{"formula": "Sr2Pd4Ga3Sn", "sg": "P-4m2", "xc": "r²SCAN", "worst-axis resistivity scaling figure of merit ρ0 × λ [×10⁻¹⁶ Ω m²]": 29.5}
{"formula": "intermetallic BaZn4", "sg": "I4/mmm, #139", "xc": "r²SCAN", "average QTAIM charge of Ba [e]": 1.23, "average QTAIM charge of Zn [e]": -0.31}
{"formula": "ordered InSb0.75P0.25", "sg": "Pmm2, #25", "xc": "r²SCAN+rVV10", "DOS-weighted average of E − EF over occupied Sb 5p states [eV]": -2.63, "3p orbital population per P atom (occupied states)": 3.8, "DOS-weighted average of E − EF over occupied P 3p states [eV]": -3.24}
{"formula": "MgRu2O8", "sg": "P1", "xc": "r²SCAN+rVV10", "effective hole mass along a direction tilted 20° from the c axis [m_e]": 8.7, "effective mass of holes at 16° to the bc-plane normal [m_e]": 28, "hole mass mh at 8° off the b-axis [m_e]": 41}
{"formula": "intermetallic Y2Au", "sg": "Pnma, #62", "xc": "r²SCAN", "L*": 77, "CIE a*": -2, "colour coordinate b*": 9, "colour coordinate C* (CIELAB)": 9}
{"formula": "MgFe3Cr2V(PO4)6", "sg": "P1", "xc": "HSE06", "computed smallest valence-to-conduction band separation at the same k-point [eV]": 1.76}
{"formula": "CrB-type ThRu", "xc": "r²SCAN", "L*": 81, "CIE a*": 0.00, "colour coordinate b*": 1, "colour coordinate C* (CIELAB)": 1}
{"formula": "Cs2ReO3Cl3", "sg": "Pnma", "xc": "r²SCAN+rVV10", "ratio of bulk modulus to shear modulus": 2.27, "vl [km/s]": 2.58, "speed of sound (transverse waves) [km/s]": 1.36, "average speed of sound [km/s]": 1.52, "Debye temperature [K]": 155, "κL,min [W/(m K)]": 0.35}